Calculated properties

MgAlSiP3 in C2221 / r2SCAN / compression modulus 83 GPa
tetragonal Nd<sub>2</sub>BiO in P4/nmm, no. 129 / r2SCAN / intrinsic (phonon-limited) resistivity along the easy transport direction at 300 K 32.53 μΩ·cm / ratio of the largest to the smallest principal resistivity 13.85 / phonon-limited resistivity at 77 K from the Ziman formula (r2SCAN) 8.76 μΩ·cm / r2SCAN relative temperature coefficient of the electron-phonon resistivity, d(ln ρ)/dT, at 300 K 0.361 % per K / Drude relaxation time at 300 K (r2SCAN) 8.8 fs / ħω_p (r²SCAN) 3.44 eV
rhombohedral SmCuO<sub>2</sub> in R-3m, no. 166 / r²SCAN+U (remark: 4f moments left out) / total magnetic moment per atom 0.00 μ_B/atom
monoclinic TlAl<sub>2</sub>As<sub>3</sub> in Cc, no. 9 / HSE06 / calculated band gap E<sub>g</sub> 1.37 eV
zinc-blende beryllia / r²SCAN+rVV10 / calculated direct gap E<sub>g</sub>^dir 8.50 eV; vs experiment: BeO (wurtzite, P63mc): band gap 10.59 eV
rhombohedral LiZr<sub>2</sub>RhIrCuSn<sub>2</sub> in R3m, no. 160 / r²SCAN+rVV10 / highest principal lattice thermal conductivity (LTC) at 300 K from an r2SCAN phonon BTE calculation 1.15 W/m-K
CdSn3GeTe3Se2 in P3m1 / r²SCANh / formation energy -0.32 eV per atom
monoclinic Ti<sub>3</sub>SnO<sub>8</sub> in P2/m, no. 10 / B3LYP, of the electrons alone, at long wavelengths / birefringence magnitude 0.500 / optical refractive index 2.156
Cs3SnPTe2 in P21/c / HSE06 / calculated direct gap E<sub>g</sub>^dir 2.27 eV / calculated E<sub>g</sub> (with SOC) 2.15 eV
tetragonal Hf<sub>2</sub>Zr<sub>2</sub>CuAu in P4/mmm, no. 123, (110) facet / r2SCAN / electron work function 3.88 eV
orthorhombic Er<sub>2</sub>VO<sub>5</sub> in Pnma, no. 62 / r²SCAN+U / formation energy -3.53 eV per atom
CsSbO(OH)4 in P-1 / G0W0 with spin-orbit coupling / calculated band gap E<sub>g</sub> 6.70 eV